| Formula | Space group | Case | Functional | Remark | Defect formation enthalpy ΔHf [eV] |
|---|---|---|---|---|---|
| ordered Cd0.75Hg0.25Se0.75Te0.25 | P3m1, trigonal | neutral Cd interstitial, 32-atom host supercell, chemical potentials taken from the elemental phases | MACE-MPA-0 (machine-learned potential) | - | 0.72 |
| Mg3MoO6 | R3 | neutral Mg-on-Mo antisite, 70-atom cell, from the pure elements | OFR2 | doubtful: it includes the strain energy of another functional's geometry | 7.76 |
| Pb7SSe2Te4 | P1, triclinic | neutral Pb interstitial, 28-atom host supercell, chemical potentials taken from the elemental phases | SCAN+rVV10 | doubtful: it includes the strain energy of another functional's geometry | 2.25 |
| Ag4AuBa5 | P4/mmm, tetragonal | neutral Ba-on-Au antisite defect, 40-atom host supercell, chemical potentials taken from the elemental phases | r²SCAN | - | 2.55 |
| ordered W0.75Mo0.25 | P4/mmm, tetragonal | neutral W vacancy defect (next to 4 Mo and 4 W), tungsten-rich, 32 atoms/cell | PET-OMat-S (machine-learned potential) | - | 3.19 |
| Mg3Y3CuGe2 | P-62m | neutral Cu-on-Y antisite, 27-atom cell, from the pure elements | PBEsol | - | 2.84 |
| TiMnO4 | P21/c | neutral O vacancy (next to 2 Mn and 1 Ti), 36-atom cell, from the pure elements | HSE06 | doubtful: it includes the strain energy of another functional's geometry | 1.60 |
| CdHg3ZnS5 | Cm | neutral Hg vacancy (site 3 of 3), 30-atom cell, from the pure elements | PBEsol | - | 2.47 |